α-NaVO2, (10-14) surface; r²SCAN; adsorption energy of H by r2SCAN 0.22 eV; adsorption energy of OH by r2SCAN -0.822 eV; adsorption energy of H less that of OH by r2SCAN 1.04 eV
MgSn2O3 (#62), (001) surface; r²SCAN; surface energy 0.5 J/m2
ZrRhZn (#63); r²SCAN; volume 17 Å³/atom
Nd5AsSe5 (#12); r²SCAN; volume 29 Å³/atom
Rb3K(TeO3)2 (#164); r²SCAN; energy of formation -1.6 eV/atom
stannite-type Cu2CdGeTe4, (001) surface; RPBE; adsorption energy of O by RPBE 1.425 eV; adsorption energy of OOH by RPBE 4.36 eV; adsorption energy of O less that of OOH by RPBE -2.93 eV
SrCuSn2 (#63); r2SCAN+rVV10; shear modulus 31 GPa; Young's modulus 79 GPa
ZrOS (P213); r2SCAN+rVV10; density 4.98 g/cm³; energy above competing phases -46 meV/atom; cohesive energy 6.81 eV/atom; vs expt.: density 4.87 g/cm³ (cubic)
LaMgNi2Ge2 (#164); r²SCAN; energy of formation -0.6 eV/atom
disodium metasilicate (#36); HSE06+D3; net moment 0.0 μB/atom
ScAlO3 perovskite (Pnma); r2SCAN+rVV10; elongation of the equilibrium shape 1.03; flatness of the equilibrium shape 1.09; share of the equilibrium shape on its main form of face 53 %; mean surface energy of the equilibrium shape 2.033 J/m²; formation energy of a 5 nm particle -3.489 eV per atom; sphericity of the equilibrium shape 0.94
CaIrB (#64), (100) surface; RPBE; adsorption energy of CO by RPBE -1.20 eV